We ran r2SCAN meta-GGA on ZnMnSeS in R3m (at 300 K) and found that its κL along a is 14 W/(m·K), its b-axis lattice thermal conductivity is 14 W/(m·K) and its lattice thermal conductivity κl in the c direction is 13 W/(m·K).

When CuRuTeO₆ in C2/c (temp. 600 K) is calculated with r2SCAN meta-GGA, the lattice thermal conductivity (kL) is 2.6 W/(m·K), the phonon thermal conductivity of the isotopically pure crystal is 2.6 W/(m·K), the lattice thermal conductivity at a grain size of 100 nm is 2.3 W/(m·K), the lattice thermal diffusivity is 0.77 mm²/s, the ρc_v is 3.41 MJ/(m³ K) and the heat-capacity-weighted anharmonic linewidth-to-frequency ratio in percent is 4.7.